Crystal	System	Functional	Remark	(0/-1) charge transition level above the VBM of amorphous InGaZn4O7 [eV]
N_i point defect near the interface of a-HfO2 on a-InGaZn4O7	0.6 Å into the amorphous HfO2 from interface 2, bonded to 3 O at charge +5, bonded to 1 Hf + 1 In + 1 O + 1 Zn at charge -1	TASK	one site in one model; a metastable level in HSE06; includes a wider rearrangement of the stack; the defect moves or rebonds away from this site; not converged with the cell's size; the same calculation in HSE06 missed its lab check	1.52